r2SCAN with semicore states gives a Zn atom (bonded to 4 O at 1.88 to 2.02 Å) in melt-quenched amorphous InGaZnO₄ (quench rate 3 K/ps) (no defects, quench #4) (remark: such values missed their lab check; a learned potential made the glass) a ⁶⁷Zn NQCC (C_Q) of -20.4 MHz.
LAK on r2SCAN geometries predicts that a Zn atom (bonded to 3 O; to 4 O without the defect; 1.98 Å from the defect) at an O vacancy (charge 0; the missing O was bonded to 1 Ga and 3 Zn; nearest metals Zn at 1.5 Å, Ga at 1.7 Å, Zn at 2.0 Å, Zn at 3.1 Å and Zn at 3.2 Å) in amorphous GaZnO_x (Ga/Zn = 1/2) (remark: such values missed their lab check; a learned potential made the glass) has a ⁶⁷Zn NQCC (C_Q) of -35.4 MHz.
LAK on r2SCAN geometries gives a Zn atom (bonded to 4 O; 3.74 Å from the defect) at an O vacancy (charge 0; the missing O was bonded to 1 In, 1 Ga and 1 Zn; nearest metals Ga at 1.5 Å, Zn at 1.7 Å, In at 2.4 Å, Zn at 3.2 Å and In at 3.7 Å) in amorphous indium gallium zinc oxide with an atomic ratio of In:Ga:Zn = 5:1:6 (remark: such values missed their lab check; a learned potential made the glass) a ⁶⁷Zn NQCC (C_Q) of 17.1 MHz.
LAK on r2SCAN geometries gives a Zn atom (bonded to 4 O at 1.93 to 2.03 Å) in amorphous In-Ga-Zn oxide (In:Ga:Zn = 1:2:1) (defect-free, quenched sample 3) (remark: such values missed their lab check; a learned potential made the glass) a ⁶⁷Zn NQCC (C_Q) of 18.6 MHz.